First-principles data

Calculations on a surface Hf atom (bonded to 4 F and 4 O; 2.3 Å below the adsorbate-free surface's top heavy atom) beside intact adsorbed MoO2Cl2 on fluorinated monoclinic HfO2(-111) surface (18.3 F/nm²) (coverage = 0.76/nm2) with HSE06 ΔSCF on r2SCAN+rVV10 geometries (remark: its lab check passed, but had no case like this; the surface is metastable, as it has a lower form; a bond of the surface opens; less sure for a transition metal in a compound) yield a Hf 4f7/2 relative binding energy (substrate line set to zero) of 1.13 eV.
Calculations on a Hf atom (bonded to 4 O, and to O and Ru of the surface) of intact adsorbed Hf(OMe)4 on Ru(0001) surface with a 1/4 ML p(2×2) oxygen adlayer in hcp hollow sites (coverage = 0.99/nm2) with r2SCAN ΔSCF on r2SCAN+rVV10 geometries (remark: not checked against measurements; less sure for a transition metal in a compound) yield a core-level Hf 4f7/2 binding-energy shift (relative to Hf bonded to 4 O in gaseous Hf(OMe)4, after adding the adsorbate-free surface's work function) of -0.82 eV, an initial-state part of the Hf 4f7/2 shift (relative to Hf bonded to 4 O in gaseous Hf(OMe)4, after adding the adsorbate-free surface's work function) of 1.50 eV and a final-state (screening) part of the Hf 4f7/2 shift (relative to Hf bonded to 4 O in gaseous Hf(OMe)4, after adding the adsorbate-free surface's work function) of -2.32 eV.
Calculations on a Hf atom (in C12H30HfN3; bonded to 3 N, and to 2 O of the surface) of the adsorbed product of the step O-H* + Hf(NEt2)4 → O-Hf(NEt2)3* + HNEt2 on α-cristobalite SiO2 (101) with silanol number αOH = 4.9 nm⁻² (single silanols) (coverage = 0.61/nm2) with r2SCAN ΔSCF on r2SCAN+rVV10 geometries (remark: not checked against measurements; the product may have lower forms; less sure for a transition metal in a compound) yield a core-level Hf 4f7/2 binding-energy shift (relative to Hf bonded to 4 N in gaseous Hf(NEt2)4) of 0.82 eV, an initial-state part of the Hf 4f7/2 shift (relative to Hf bonded to 4 N in gaseous Hf(NEt2)4) of 1.23 eV and a final-state (screening) part of the Hf 4f7/2 shift (relative to Hf bonded to 4 N in gaseous Hf(NEt2)4) of -0.41 eV.
Calculations on a Hf atom (in Cl3Hf; bonded to 3 Cl, and to 2 O of the surface) of the adsorbed product of the step HfCl4 → HfCl3* + Cl* on unfunctionalized (0001) face of hexagonal La2O3 (coverage = 0.83/nm2) with r2SCAN ΔSCF on r2SCAN+rVV10 geometries (remark: not checked against measurements; the product may have lower forms; a little less sure, as it converged slowly; less sure for a transition metal in a compound) yield a Hf 4f7/2 CLS relative to Hf coordinated to 4 Cl in an isolated HfCl4 molecule of -3.47 eV and a screening contribution to the Hf 4f7/2 binding energy shift with respect to Hf bound to 4 Cl atoms in gaseous HfCl4 of -1.12 eV.
With PBEsol ΔSCF on r2SCAN+rVV10 geometries, we obtain for a Hf atom (bonded to 4 O, and to N of the surface) of intact adsorbed Hf(OiPr)4 on β-Si3N4(0001) with 6.0 NH2 and 6.0 NH per nm² (coverage 0.67 per nm²) (remark: not checked against measurements; less sure for a transition metal in a compound) a core-level Hf 4f7/2 binding-energy shift (relative to Hf bonded to 4 O in gaseous Hf(OiPr)4) of -1.17 eV.